Simulation summary

Calculations on cubic BP(110) on an orthorhombic RuP$_2$(010) substrate with r2SCAN+rVV10 yield a work of separation W$_{sep}$ of 1.81 J/m², a shortest interatomic distance across the interface of 1.91 angstrom and a dipole-induced potential shift at the interface of 0.25 eV.

With r2SCAN+rVV10, we obtain for F-43m CdS(110) on Pnma YScO3(001) a work of separation W$_{sep}$ of 1.30 J/m², a shortest interatomic distance across the interface of 2.26 angstrom and a dipole-induced potential shift at the interface of 0.58 eV.

With r2SCAN with HSE06 band edges, we obtain for a Sn/GaP(110) Schottky junction (remark: this method failed a lab check: a barrier's change between two contacts on one III–V crystal; this method failed a lab check: a barrier's change between two nitrides or other such compounds on Si or Ge) a φ$_{Bn}$ of 1.34 eV and a φ$_{Bp}$ of 0.89 eV.

Calculations on tetragonal LaOF(100) on a cubic FeCo(110) substrate with r2SCAN+rVV10 (remark: an idealized interface; this method failed its lab check) yield an inverse interfacial capacitance density at fixed ionic positions of -0.4 m²/F and a ΔEOT (frozen ions) of -0.1 angstrom.

Calculations on the Al$_{0.3125}$In$_{0.6875}$As/Ga$_{0.125}$In$_{0.875}$P interface (substrate: InP(001)) with HSE06 + spin-orbit coupling yield an E$_c$(second layer) - E$_c$(first layer) of 0.047 eV, an E$_v$(first layer) - E$_v$(second layer) of 0.295 eV, a theoretical bandgap of the first layer of 1.003 eV and a theoretical bandgap of the second layer of 1.345 eV.

With r2SCAN+rVV10, we obtain for the ZnF$_2$(110) (rutile type)–Ir(111) interface (remark: this method failed a lab check: a work of adhesion's change between two substrates) a work of separation W$_{sep}$ of 0.72 J/m², a work of adhesion (lesser of the work of separation and twice the metal surface energy) of 0.72 J/m² and an equilibrium contact angle of 139 degrees.

Calculations on the HfO$_2$(100) (polar orthorhombic hafnia structure)–Pd(111) interface with r2SCAN+rVV10 yield an interfacial spacing d of 1.72 angstrom.

Calculations on Co on top of amorphous SiO$_2$ with r2SCAN with HSE06 band edges (remark: a learned potential made the glass; doubtful) yield a φ$_{Bp}$ of 5.004 eV.

Calculations on hexagonal Ti(0001) on a rhombohedral AlF$_3$(01-12) substrate with r2SCAN+rVV10 yield a shortest interatomic distance across the interface of 2.07 angstrom and a dipole-induced potential shift at the interface of -1.21 eV.

With r2SCAN, we obtain for a VPd$_2$/O-terminated diamond(100) Schottky junction a specific interfacial energy of -2.74 J/m².

Calculations on tetragonal Cu$_2$CdSnTe$_4$(101) on an orthorhombic CaSO$_4$(100) substrate with r2SCAN+rVV10 yield a work of separation W$_{sep}$ of 0.18 J/m², a shortest interatomic distance across the interface of 2.83 angstrom and a dipole-induced potential shift at the interface of 0.23 eV.

Calculations on a bilayer with W$_{0.5}$Mo$_{0.5}$S$_2$ on top of WSe$_2$ with HSE06 with r2SCAN's spin-orbit shift yield a theoretical bandgap of the bottom layer of 1.720 eV and a theoretical bandgap of the top layer of 2.051 eV.